Calculated properties

Compound & Symmetry & System & Method & Remark & Result \\
\hline
monoclinic Hg$_{5}$Ir$_{2}$ & C2/m, monoclinic & at the lattice parameters of Ir$_{2}$Ag$_{5}$ & r²SCAN & without LO-TO splitting & ω$_{max}$(Γ) 158 cm^-1 \\
Nb4Mo3Pt & Pmmm & +4.5% biaxial strain in the (001) plane & LDA & - & volume per atom 16.8 Å3/atom \\
tetragonal LaNbO$_{4}$ & I4$_{1}$/amd, tetragonal & - & PET-OMat-S (machine-learned potential) & - & lowest zone-centre optic mode frequency (negative when imaginary) 92.70 cm^-1 \\
Li2ClI & I-42d & +1.5% biaxial strain in the (001) plane & HSE06 & - & theoretical energy gap 5.46 eV \\
Na2Ag2Cl3Br & P4/mmm & - & r2SCAN+D3(BJ)-ATM & - & hole conductivity effective mass (directional harmonic mean) 0.592 m_e; highest Γ-point phonon frequency of the simulation cell 216.4 cm^-1; Na$_{4}$Cl$_{3}$Br–Ag$_{4}$Cl$_{3}$Br mixing energy (Pm$\bar{3}$m endmembers as reference) 7.109 meV per atom \\
MoO2F2 & Pmc21 & - & rVV10 & - & volume per atom 20.2 Å3/atom \\
tetragonal AgBaGeZn$_{2}$ & I4mm, tetragonal & - & PET-MAD-S 1.6 (machine-learned potential) & without LO-TO splitting & ω$_{max}$(Γ) 171 cm^-1 \\
trigonal MgS$_{3}$Zn$_{2}$ & P3m1, trigonal & - & r²SCAN & without LO-TO splitting & ω$_{max}$(Γ) 405 cm^-1 \\
tetragonal C$_{5}$GeSi$_{4}$ & I$\bar{4}$, tetragonal & - & PET-OMAD-S (machine-learned potential) & - & B$_{0}$ 206 GPa \\
orthorhombic Be$_{2}$Cd$_{2}$S$_{3}$Se & Amm2, orthorhombic & - & PBEsol & - & average electron effective mass 0.21 m_e \\
hexagonal Ag$_{3}$CaZn$_{2}$ & P6/mmm, hexagonal & - & PET-OMat-S (machine-learned potential) & - & B$_{0}$ 63 GPa \\
orthorhombic BrCsIRb & Imm2, orthorhombic & - & vdW-DF-cx & - & average electron effective mass 0.36 m_e \\